Simulation summary

methylated amorphous SiO₂ as a model for SiOCH, with 2.8 Si–CH₃ nm⁻² and 1.4 OH nm⁻², reaction [C2H3O2]* + Ru(EtCp)2 → EtCp* + [C2H3O2]Ru(EtCp) (Ru(EtCp)2 = bis(ethylcyclopentadienyl)ruthenium) at a full inhibitor layer of acetic acid (bound by AcOH + OH* → C2H3O2* + H2O; 0.7 per nm²), 1.45 nm² cell, gas at 10 Pa | transition-state theory on optB88-vdW//r2SCAN+rVV10 (remark: not checked against measurements; a higher saddle may lie on the way; from a constrained structure, not a true saddle; one patch of a glass that a learned potential made; the slab may have a lower form; with estimated vibrations) | log10 k_fwd (k_fwd in s⁻¹, adsorbed reactant) at 250 °C -15.0
amorphous Si3N4 with 4.3 NH2 and 4.3 NH per nm², reaction [C5HF6O2]* + HfCl4 → Cl* + [C5HF6O2]HfCl3 at a full inhibitor layer of hexafluoroacetylacetone (enol) (bound by Hhfac + NH2* → C5HO2F6* + NH3; 1.7 per nm²), less one molecule per cell,, 1.16 nm² cell, gas at 10 Pa | transition-state theory on HSE06-D3(BJ)//r2SCAN+rVV10 (remark: not checked against measurements; from a constrained structure, not a true saddle; its edge-sharing tetrahedra may be unusually reactive; one patch of a glass that a learned potential made; other bonds change too; the slab has a lower form; with estimated vibrations) | log10 k_fwd (k_fwd in s⁻¹, adsorbed reactant) at 250 °C -7.8
amorphous Al₂O₃ with 7.2 OH per square nanometre, following O-H* + MoOCl₄ → O-MoOCl₃* + HCl, reaction MoOCl3* + H2 → MoHCl3(OH)*, 1.11 nm² cell, gas at 10 Pa | transition-state theory on rev-vdW-DF2//r2SCAN+rVV10 (remark: not checked against measurements; one patch of a glass that a learned potential made; the slab has a lower form; with estimated vibrations) | log10 k_fwd (k_fwd in s⁻¹, adsorbed reactant) at 250 °C -6.3
OH-terminated amorphous HfO₂ (6.7 OH nm⁻²), reaction APTES → C9H22NO3Si* + H* (by N-H scission; APTES = (3-aminopropyl)triethoxysilane), 1.19 nm² cell, gas at 10 Pa | transition-state theory on ωB97M-V//r2SCAN+rVV10 (remark: r2SCAN+rVV10 missed its lab check on sticking probabilities; a higher saddle may lie on the way; an unconfirmed saddle; one patch of a glass that a learned potential made; with estimated vibrations) | log10 k_fwd (k_fwd in s⁻¹, adsorbed reactant) at 250 °C -1.4